{"compound": "Sn5Se7", "space_group": "C2/m, monoclinic", "system": "conduction electrons", "method": "r2SCAN + SOC", "remark": "The undoped crystal's own electrons and holes change the coefficient by 10 μV/K or more up to 10²¹ per cm³ at 300 K, up to 10²¹ at 600 K and up to 10²¹ at 900 K, and the second set's often at heavier doping and lower temperature too. Those values, of which some even have their sign reversed, hang on the overlap, and on giving electrons and holes the same relaxation time. r2SCAN can close a real gap. HSE06 gives these bands no gap", "600 K Seebeck coefficient when doped to 1e+19 carriers per cubic centimeter [uV/K]": 0}
{"compound": "CoPd3", "space_group": "Imm2, orthorhombic", "method": "r2SCAN + SOC", "magnetocrystalline anisotropy constant [MJ/m³]": 0.48, "magnetic anisotropy energy (MAE) [meV per magnetic atom]": 0.17, "anisotropy field [T]": 1.9, "magnetic hardness parameter κ": 1.23, "theoretical limit of the magnetic energy product (BH)_max [kJ/m³]": 79, "measured": "Co0.25Pd0.75 (alloy, Fm-3m): magnetic anisotropy constant = 0.07 MJ/m³ (perpendicular film anisotropy Ku = MsHk/2, 50 nm sputtered film on MgO seed, nominal composition, approximate)"}